Simulation summary

Within PBEsol (partly with r²SCAN force constants) + T-matrix and Boltzmann transport, Ca incorporated on the In sublattice in bixbyite indium oxide [Ia3̄] (indium site of C2 point symmetry, charge q = +1, scattering from mobile carriers omitted, [defect] = 1 × 10²⁶ m⁻³) (remark: the same calculation in r2SCAN missed its lab check on dopants that give free carriers; the defect's scattering is probably a little low) is found to have a ⟨τph-def⁻¹⟩ at 0.5 THz (IFC perturbation only) of 0.099 ns⁻¹, a ⟨τph-def⁻¹⟩ at 1 THz (IFC perturbation only) of 1.6 ns⁻¹, a ⟨τph-def⁻¹⟩ at 1.5 THz (IFC perturbation only) of 9.7 ns⁻¹, a ⟨τph-def⁻¹⟩ at 2 THz (IFC perturbation only) of 38 ns⁻¹, a ⟨τph-def⁻¹⟩ at 3 THz (IFC perturbation only) of 77 ns⁻¹ and a ⟨τph-def⁻¹⟩ at 4 THz (IFC perturbation only) of 72 ns⁻¹.
Substitutional Rh in diamond cubic silicon [Fd3̄m] (charge 0, 1 unpaired e⁻, defect conc. 1E20/cm³) was studied in PBEsol (partly with r²SCAN force constants) + T-matrix and Boltzmann transport (remark: the same calculation in r2SCAN missed its lab check; leaves out scattering by the defect's spin or reorientation; rough, as its electronic state depends on the k-points), where its ⟨τph-def⁻¹⟩ at 1 THz (IFC perturbation only) equals 2.4 ns⁻¹, its ⟨τph-def⁻¹⟩ at 1.5 THz (IFC perturbation only) equals 27 ns⁻¹, its ⟨τph-def⁻¹⟩ at 2 THz (IFC perturbation only) equals 400 ns⁻¹, its ⟨τph-def⁻¹⟩ at 3 THz (IFC perturbation only) equals 86 ns⁻¹, its ⟨τph-def⁻¹⟩ at 4 THz (IFC perturbation only) equals 95 ns⁻¹ and its ⟨τph-def⁻¹⟩ at 6 THz (IFC perturbation only) equals 94 ns⁻¹.
Interstitial Fe in wurtzite ZnO [P63mc] (charge +3, 5 unpaired electrons, no free-carrier scattering, 1e20 defects/cm³) was studied in PBEsol (partly with r²SCAN force constants) + T-matrix and Boltzmann transport (remark: the same calculation in r2SCAN missed its lab check on dopants that give free carriers; the defect's scattering is probably a little low; leaves out scattering by the defect's spin or reorientation), where its ⟨τph-def⁻¹⟩ at 1.5 THz (IFC perturbation only) equals 23 ns⁻¹, its ⟨τph-def⁻¹⟩ at 2 THz (IFC perturbation only) equals 140 ns⁻¹, its ⟨τph-def⁻¹⟩ at 3 THz (IFC perturbation only) equals 120 ns⁻¹ and its ⟨τph-def⁻¹⟩ at 4 THz (IFC perturbation only) equals 140 ns⁻¹.
Within HSE06 (partly with r²SCAN force constants) + T-matrix and Boltzmann transport, W incorporated on the Ga sublattice in zincblende gallium arsenide (charge 0, 1 unpaired e⁻, defect conc. 1E20/cm³) (remark: the same calculation in r2SCAN missed its lab check; leaves out scattering by the defect's spin or reorientation; from a small supercell, whose images affect the defect strongly; the force constants are rough) is found to have a ⟨τph-def⁻¹⟩ at 0.5 THz (IFC perturbation only) of 0.038 ns⁻¹, a ⟨τph-def⁻¹⟩ at 1 THz (IFC perturbation only) of 0.60 ns⁻¹, a ⟨τph-def⁻¹⟩ at 1.5 THz (IFC perturbation only) of 3.5 ns⁻¹, a ⟨τph-def⁻¹⟩ at 2 THz (IFC perturbation only) of 17 ns⁻¹, a ⟨τph-def⁻¹⟩ at 3 THz (IFC perturbation only) of 56 ns⁻¹ and a ⟨τph-def⁻¹⟩ at 4 THz (IFC perturbation only) of 4.0 ns⁻¹.